At the PET-MAD-S 1.6 (machine-learned potential) level, Cs2Cd2SPo2 (C2/m) (remark: without LO-TO splitting) shows a highest optical phonon frequency at Γ of 318 cm^-1.